Simulation summary

Ag6GeO8S (I4_1/amd, no. 141) by r²SCAN => centroid of the phonon DOS 324 cm⁻¹, Debye temperature from the first moment of the phonon density of states 621 K, width of the largest phonon bandgap 240 cm⁻¹, vibrational energy at 0 K 60.2 meV/atom, constant-volume specific heat capacity at 298 K 0.356 J g⁻¹ K⁻¹